Ge2O3 (space group R-3) by EV93 -> electron effective mass 1.45 electron masses